Relaxed structures from a DFT study of the gas-phase protolysis Cu(dmap)2 + H2O2 → Cu(dmap)(OOH) + Hdmap; Hdmap: 1-dimethylamino-2-propanol, dmap: 1-dimethylamino-2-propoxide

They can include metastable forms and fragments. Learned potentials proposed many of the starting structures.

A free molecule (5 C, 1 Cu, 13 H, 1 N and 3 O atoms, doublet), relaxed in ωB97X-D3(BJ):
23
pbc="F F F"
Cu -0.609 0.47 -1.504
C -1.98 0.322 2.265
H -1.858 1.415 2.322
H -1.58 -0.133 3.187
H -3.056 0.104 2.206
C -1.283 -0.217 1.018
H -1.421 -1.322 1.011
O -1.82 0.353 -0.137
C 0.226 0.071 1.078
H 0.363 1.145 1.281
H 0.742 -0.503 1.871
N 0.84 -0.203 -0.242
C 2.122 0.487 -0.421
H 1.981 1.567 -0.278
H 2.486 0.316 -1.444
H 2.874 0.122 0.302
C 0.993 -1.644 -0.492
H 0.022 -2.146 -0.392
H 1.364 -1.795 -1.516
H 1.705 -2.094 0.224
O 0.233 0.793 -3.114
O -1.144 0.968 -3.541
H -1.201 1.926 -3.683

The reactants' complex (10 C, 1 Cu, 26 H, 2 N and 4 O atoms, doublet), relaxed in ωB97X-D3(BJ):
43
pbc="F F F"
Cu -0.007 -0.066 -0.095
C -0.545 0.735 -4.023
H 0.146 0.823 -4.879
H -0.844 1.746 -3.703
H -1.448 0.203 -4.36
C 0.088 -0.017 -2.854
H 0.386 -1.022 -3.232
O -0.807 -0.137 -1.792
C 1.357 0.705 -2.378
H 1.116 1.766 -2.215
H 2.181 0.641 -3.116
N 1.784 0.163 -1.073
C 2.333 -1.195 -1.182
H 2.562 -1.563 -0.172
H 1.594 -1.864 -1.643
H 3.255 -1.204 -1.792
C 2.749 1.044 -0.405
H 2.317 2.046 -0.298
H 2.959 0.647 0.596
H 3.687 1.106 -0.987
C 0.305 -0.43 4.014
H 0.166 0.652 4.173
H 1.36 -0.672 4.21
H -0.32 -0.974 4.741
C -0.051 -0.803 2.577
H 0.082 -1.901 2.47
O 0.775 -0.136 1.661
C -1.514 -0.462 2.269
H -1.672 0.601 2.508
H -2.225 -1.06 2.87
N -1.771 -0.634 0.827
C -1.959 -2.044 0.456
H -1.096 -2.637 0.788
H -2.874 -2.457 0.92
H -2.03 -2.108 -0.638
C -2.91 0.16 0.357
H -3.854 -0.186 0.817
H -2.753 1.215 0.623
H -2.964 0.08 -0.736
O -0.012 2.472 0.453
H -0.868 2.88 0.64
O 0.592 2.445 1.755
H 0.728 1.441 1.849
